Calculated properties

At the Stillinger-Weber (force field) level, Zn4Hg2Se4TeS in #8 shows a shear modulus (Hill average) of 26.67 GPa, a Young's modulus (Hill average) of 70.89 GPa, a Poisson's ratio (Hill average) of 0.329, a longitudinal speed of sound in a polycrystal of 4.057 km/s, a transverse speed of sound in a polycrystal of 2.049 km/s and an elastic Debye temperature of 234.5 K.